First-principles data

Q: What does LDA give for Rb₄PbP₂ (R3̄m)?
A: The ΔE_f is -0.16 eV/atom.

Q: What does MACE-MPA-0 (machine-learned potential) give for V₂W₃ (R3̄m)?
A: The ΔE_f is -0.10 eV/atom.

Task: estimate the PBEsol result for La₂CdPbO₄Br₂ (Amm2).
Answer: ΔE_f -2.21 eV/atom

Q: What does PBEsol+D3 give for In2GaAs2Sb (P-3m1) (remark: doubtful: it includes the strain energy of another functional's geometry)?
A: The ΔE_f is -0.04 eV/atom.

Q: What does HSE06 give for NbV₅In₂ (I4/mmm)?
A: The ΔE_f is -0.02 eV/atom.

Q: What does PBEsol give for Ti4S3O3 (C2)?
A: The ΔE_f is -2.09 eV/atom.

Q: What does PET-MAD-S 1.6 (machine-learned potential) give for KInH₂F₄ (I422)?
A: The ΔE_f is -2.06 eV/atom.

Task: estimate the r²SCAN+D4 result for InB₂P₂Sb (P3m1) (remark: doubtful: it includes the strain energy of another functional's geometry).
Answer: ΔE_f 0.17 eV/atom

Q: What does PBEsol give for ordered GaP₀.₈As₀.₂ (Imm2)?
A: The ΔE_f is -0.38 eV/atom.

Q: What does HSE06 give for Ba₂Cd₂As₂O (I4/mmm)?
A: The ΔE_f is -1.05 eV/atom.

Task: estimate the PBEsol result for Na₄Be₄AsP₃ (Imm2).
Answer: ΔE_f -0.43 eV/atom

Task: estimate the r2SCAN result for SrHSCl (P6₃mc) (remark: doubtful: it relaxed to a cell whose proportions differ from the given one's by over 8%).
Answer: ΔE_f -1.70 eV/atom

Task: estimate the RPA@r²SCAN result for VMnAl (I4mm).
Answer: ΔE_f -0.29 eV/atom

Q: What does r²SCAN+D3(BJ)-ATM give for Zn₃CdSeS₂Te (Cm)?
A: The ΔE_f is -0.80 eV/atom.

Q: What does WC give for Rb₂TlInO₄ (P2/m) (remark: doubtful: it includes the strain energy of another functional's geometry)?
A: The ΔE_f is -1.31 eV/atom.

Q: What does RPA@r²SCAN give for GaS (R3̄m)?
A: The ΔE_f is -0.87 eV/atom.
Measurements on GaS (P63/mmc) find a formation enthalpy of -194.1 kJ/mol (298 K).